Calculated properties

We ran r²SCAN on Ti₄Si₂CN (P3̄m1) and found that its C33 is 361.0 GPa, its C44 is 159.3 GPa, its Voigt-Reuss-Hill Poisson ratio ν_VRH is 0.215, its polycrystalline longitudinal elastic wave velocity v_l is 8.838 km s⁻¹, its S-wave velocity of the polycrystalline material is 5.326 km s⁻¹ and its Debye temperature from elastic constants is 754.5 K.
When Ca2Mg3Cu (R-3m) is calculated with GGA-PBEsol, the C33 is 60.78 GPa, the C44 is 20.45 GPa, the ħω_p (directional average) is 5.045 eV, the Drude ħω_p (ab-plane component) is 5.104 eV, the intraband plasma energy for polarisation parallel to the c axis is 4.927 eV and the ρ × λ (directional average) is 12.96 10⁻¹⁶ Ω m².